Computed values

* CsRhSe2 (space group R3m), (11-20) surface, 7.8 Å film: DFT-r2SCAN computed band gap 0.7 eV
* tetragonal MnAu2Al (space group P4/mmm, no. 123), neutral Mn monovacancy (V_Mn), 32-atom simulation cell: DFT-PBEsol (remark: not the ground state) density of states within about 0.4 eV of the Fermi level 0.535 states/eV per atom, spin polarisation near the Fermi level -36.39 %, net spin moment of the cell 26.02 μB, largest spin moment on one atom 3.834 μB
* TiCuSb (space group I4/mmm): DFT-PBEsol elastic constant C33 213.7 GPa, elastic constant C44 34.85 GPa, Poisson's ratio (Hill average) 0.318, longitudinal speed of sound in a polycrystal 4.973 km/s, transverse speed of sound in a polycrystal 2.570 km/s, elastic Debye temperature 334.4 K
* trigonal ordered Ga0.25Al0.75Sb (space group P3m1, no. 156), Si dopant on a Ga site (Si_Ga), 1/4 substitution: DFT-PBEsol substitution energy 1.2 eV
* WMoCrC3 (space group P3m1), (11-20) surface, 5.7 Å film: r2SCAN+rVV10 density of states within about 0.2 eV of the Fermi level 0.550 states/eV per atom
* La2Sc2Bi2P (space group I4/mmm), neutral P-on-Bi antisite, 35-atom cell: DFT-PBEsol density of states within about 0.4 eV of the Fermi level 0.892 states/eV per atom
* monoclinic Rh2CuAl8 (space group C2/m, no. 12), neutral Cu antisite on the Rh site (Cu_Rh), 33-atom simulation cell: r2SCAN+rVV10+SOC density of states within about 0.4 eV of the Fermi level 0.253 states/eV per atom
* monoclinic ordered Cd0.125Hg0.125Zn0.75Te0.375Se0.625 (space group Cm, no. 8): DFT-r2SCAN electron effective mass 0.10 electron masses
* V3CoNi2 (space group P4/mmm): OFR2 (remark: doubtful: it includes the strain energy of another functional's geometry) formation energy -0.2 eV per atom
* orthorhombic Na2AuCoO4 (space group Amm2, no. 38), neutral interstitial O (O_i), 32-atom cell, μi = μi(pure element): DFT-r2SCAN (remark: not the ground state; doubtful) formation energy 0.3 eV
* monoclinic La6GeBi2Te3 (space group C2/m, no. 12), neutral interstitial La (La_i), 36-atom simulation cell: DFT-PBEsol density of states within about 0.4 eV of the Fermi level 0.489 states/eV per atom
* tetragonal NbV2Mo (space group P4/mmm, no. 123), (110) face, film thickness 8.7 Å: DFT-PBEsol work function 4.6 eV
* monoclinic Pb2HgSnSe4 (space group P2/m, no. 10): PET-MAD-S 1.6 (machine-learned potential) elastic Debye temperature 172.0 K
* Nb3MoCN2 (space group Immm), (010) surface, 10.9 Å film: DFT-HSE06 (remark: doubtful: it includes the strain energy of another functional's geometry) surface energy 1.9 J/m²
* monoclinic ordered GeS0.25Se0.5Te0.25 (space group Pm, no. 6), 2D slab, 3L: DFT-HSE06 (remark: doubtful) electron affinity 3.3 eV
* monoclinic KInGe2O6 (space group C2/c, no. 15), P dopant on an O site (P_O) (site 2 of 3), 1/24 substitution: DFT-PBEsol net spin moment of the cell 1 μB, largest spin moment on one atom 0.398 μB
* rhombohedral V3Cr3Ge2 (space group R32, no. 155): DFT-r2SCAN density of states within about 0.4 eV of the Fermi level 0.543 states/eV per atom
* VIrGa (space group P-62m), (10-10) surface, 6.2 Å film: DFT-PBEsol work function 4.7 eV
* tetragonal RuCo2Ni (space group P4/mmm, no. 123): SevenNet-l3i5 (machine-learned potential) shear modulus (Hill average) 110.2 GPa, Young's modulus (Hill average) 291.4 GPa, elastic constant C11 342.2 GPa, elastic constant C12 230.4 GPa, elastic constant C13 230.6 GPa, elastic constant C33 388.9 GPa
* hexagonal CrCo3 (space group P63/mmc, no. 194), (0001) face, film thickness 7.8 Å: DFT (LDA) (remark: doubtful) density of states within about 0.2 eV of the Fermi level 1.217 states/eV per atom, spin polarisation near the Fermi level -50.64 %, largest spin moment on one atom 1.525 μB
* monoclinic In2GaBP4 (space group Pm, no. 6), neutral P monovacancy (V_P) (site 4 of 4), 32-atom cell, μi = μi(pure element): DFT (LDA) (remark: doubtful: it includes the strain energy of another functional's geometry) formation energy 1.6 eV
* HfPdTe4 (space group P-3m1), Cl substituting for Te (next to 3 Pd), 1 in 16: DFT-HSE06 (remark: doubtful: it includes the strain energy of another functional's geometry) substitution energy -0.1 eV
* rhombohedral Sr4AuN2I (space group R-3m, no. 166), Se dopant on an I site (Se_I), 1/4 substitution: r2SCAN+D4 net spin moment of the cell 1 μB, largest spin moment on one atom 0.251 μB
* orthorhombic La3AlO (space group Cmcm, no. 63): SevenNet-l3i5 (machine-learned potential) bulk modulus 66 GPa